Within N12, VO in #166 (starting from the R-3m structure) is found to have a formation energy of -1.68 eV atom⁻¹. Experimentally, VO (Fm-3m) has a formation enthalpy of -431 kJ/mol (298 K).
BiFe2LaO6 in #148 was studied in DFT-PBEsol (remark: not the ground state), where its formation energy equals -1.69 eV atom⁻¹.
V2MnS4Se2 in P3m1 was studied in r2SCAN+rVV10 (remark: doubtful), where its formation energy equals -0.88 eV atom⁻¹.
Within hybrid DFT (HSE06), RhCuCs2F6 in #225 is found to have a formation energy of -2.18 eV atom⁻¹.
IrV4Nb in #216 was studied in hybrid DFT (HSE06) (remark: doubtful: it includes the strain energy of another functional's geometry), where its formation energy equals -0.18 eV atom⁻¹.
Within DFT (r2SCAN), ordered SnCdSe0.25S0.25Te1.5 in #2 is found to have a formation energy of -0.37 eV atom⁻¹.
Within TM, PbV3C in #63 (remark: doubtful: it includes the strain energy of another functional's geometry) is found to have a formation energy of -0.17 eV atom⁻¹.
Within DFT (LDA), KRuO3 in R-3 (remark: doubtful: it includes the strain energy of another functional's geometry) is found to have a formation energy of -1.60 eV atom⁻¹.
Within DFT-PBEsol, AlSc4SeS2 in #10 is found to have a formation energy of -1.45 eV atom⁻¹.
Within DFT (LDA), ordered Mg0.6Zn0.4S0.4Te0.6 in #44 is found to have a formation energy of -0.82 eV atom⁻¹.
Within DFT (LDA), Ba2SrSb2 in P-3m1 is found to have a formation energy of -1.03 eV atom⁻¹.
Within DFT-PBEsol, MgSr2Se3 in #71 is found to have a formation energy of -1.74 eV atom⁻¹.
Within DFT (LDA), Pb2ScBiO6 in Fm-3m is found to have a formation energy of -1.84 eV atom⁻¹.
Lu2CaO4 in #227 was studied in MACE-MPA-0+D3(BJ) (machine-learned potential), where its formation energy equals -3.71 eV atom⁻¹.
Ga2TiMg in #123 was studied in WC, where its formation energy equals -0.35 eV atom⁻¹.
Within DFT (r2SCAN), Cu2Ca4S5O in #12 (remark: doubtful: it includes the strain energy of another functional's geometry) is found to have a formation energy of -1.71 eV atom⁻¹.
Within DFT (r2SCAN), GaPtLaSi in #63 is found to have a formation energy of -1.07 eV atom⁻¹.
Within LAK, BiNaS2 in #65 (remark: doubtful: it includes the strain energy of another functional's geometry) is found to have a formation energy of -0.88 eV atom⁻¹.
Within SevenNet-l3i5 (machine-learned potential), Ni4Pd4Fe in #12 is found to have a formation energy of -0.01 eV atom⁻¹.
Within PET-OMat-S (machine-learned potential), CoTa7 in #139 is found to have a formation energy of 0.00 eV atom⁻¹.
B2PN in #6 was studied in DFT (LDA) (remark: doubtful: it includes the strain energy of another functional's geometry), where its formation energy equals -0.32 eV atom⁻¹.
URhSn5 in P4/mmm was studied in DFT (LDA), where its formation energy equals -0.17 eV atom⁻¹.
Hf2Co2Ag in P4/mbm was studied in AM05, where its formation energy equals -0.29 eV atom⁻¹.
Pd2Ti5 in #139 was studied in PET-OMat-S (machine-learned potential), where its formation energy equals -0.27 eV atom⁻¹.